First-principles data

Crystal  Symmetry  Case  Method  Remark  Result
orthorhombic SbAsS₃  Pnma  n-type carriers  HSE06 with spin–orbit coupling  -  highest power factor over relaxation time (300 K) 13 ×10¹⁰ W/(m K² s); highest power factor over relaxation time (600 K) 38 ×10¹⁰ W/(m K² s); highest power factor over relaxation time (900 K) 59 ×10¹⁰ W/(m K² s)
ZrW2O8  P213  -  r²SCAN  signs depend on the cell's orientation  electrons' part of the Pockels coefficient (r41) 0.06 pm/V
trigonal CaMg₅Sb₄  P3̄m1  at 300 K  r2SCAN+rVV10  -  frequency below which heat is carried in 100 nm grains (50%) 61 cm-1; frequency below which heat is carried in 100 nm grains (90%) 158 cm-1
K2Zn2Si8O19  C2  -  r²SCAN  -  largest Pockels coefficient 0.91 pm/V; largest n3r 3.54 pm/V; largest n3r over the permittivity along the field 0.59 pm/V
trigonal BaMgO₂  P3₁21  at 300 K  r²SCAN  -  median free path (heat carriers) 68 nm; median speed (heat carriers) 2.7 km/s; median lifetime (heat carriers) 24 ps
monoclinic La₂ZnVO₆  P2₁/c  -  r2SCAN+U  -  rms displacement at 298 K (La, a) 0.076 Å; rms displacement at 298 K (La, b) 0.079 Å; rms displacement at 298 K (La, c) 0.072 Å; rms displacement at 298 K (Zn, a) 0.073 Å; rms displacement at 298 K (Zn, b) 0.074 Å; rms displacement at 298 K (Zn, c) 0.071 Å
tetragonal In₂SeS₂  I4₁md  -  r2SCAN+rVV10  -  mean on site force constant (In) 162 N/m; mean on site force constant (Se) 103 N/m; mean on site force constant (S) 134 N/m
orthorhombic Y₂TeO₆  P2₁2₁2₁  -  r²SCAN  -  largest shear thickness coupling k2 1.2 %; largest clamped film e31f 0.40 C/m²; largest harvesting figure 1.5 GPa